DFT results

| Crystal | Symmetry | Method | net magnetization [μB per atom] | observed |
|---|---|---|---|---|
| Fe3Pt | Immm | r²SCAN | 2.29 | Fe3Pt (Cu3Au (L1_2) type, ordered, Pm-3m): saturation moment per atom = 2.2 μB (extrapolated to 0 K, magnetization) |
| Sr3Os2O9 | R-3m | r²SCAN | 0.00 | - |
| Mg5FeCl12 | C2/m | r2SCAN+U+rVV10 | 0.22 | - |
| monoclinic Pd4Pt3Zn | C2/m | r²SCAN | 0.13 | - |
| cubic W6Mn6C | Fd-3m | r²SCAN | 0.00 | - |
| Cs3Ca4F12 | Im-3m | r²SCAN | 0.05 | - |
| monoclinic Zr3FeSi3 | C2/m | r²SCAN | 0.00 | - |
| Cs2UI5Cl | I4mm | r2SCAN+U | 0.00 | - |
| monoclinic Ba2CaBi2CuF14 | C2/c | r²SCAN | 0.05 | - |
| LiAgRhCl6 | P-31c | r²SCAN | 0.11 | - |
| monoclinic Mn2Ni5Zn2 | C2/m | r²SCAN | 0.00 | - |
| Cs2Co(CO3)2 | C2/m | r2SCAN+U+rVV10 | 0.00 | - |
| Ti2PtCu | P4/mmm | r²SCAN | 0.00 | - |
| Cs3CeBi2S6 | C2/m | r2SCAN+rVV10 | 0.08 | - |
| rhombohedral VWF6 | R-3 | r2SCAN+U | 0.62 | - |
| CrPt2Au | P4/mmm | r²SCAN | 0.84 | - |
| trigonal KNaPaI6 | P-31c | r2SCAN+rVV10 | 0.11 | - |
| Na4AcO4 | C2/m | r²SCAN | 0.11 | - |
| tetragonal Cu2MnTiS4 | I-42m | r²SCAN | 0.00 | - |
| monoclinic Ca2Co(BO3)2 | C2/m | r2SCAN+U | 0.00 | - |
| monoclinic EuAmZrVO6 | Cm | r2SCAN+U | 1.50 | - |
| rhombohedral Rb4NaPa3Te8 | R-3m | r2SCAN+rVV10 | 0.00 | - |
| monoclinic Ag2CuBr6 | P21/c | r2SCAN+U+rVV10 | 0.00 | - |
| tetragonal LuCr2Si2 | I4/mmm | r²SCAN | 0.00 | - |